{"formula": "α-quartz SiO2(0001) with 9.7 geminal silanols per nm²", "case": "reaction O-H* + SiH3(NiPr2) → O-SiH3* + HNiPr2 (first ligand exchange), 1.44 nm² cell", "xc": "RPBE//r²SCAN+rVV10", "remark": "not checked against measurements", "adsorption energy prior to reaction, negative for binding [eV]": 0.38, "net reaction energy including product desorption, from separated reactants to separated products [eV]": -0.48, "ΔE_rxn from the separated reactants to the adsorbed products, prior to desorption [eV]": 0.33, "energy of desorption of the gaseous product [eV]": -0.81}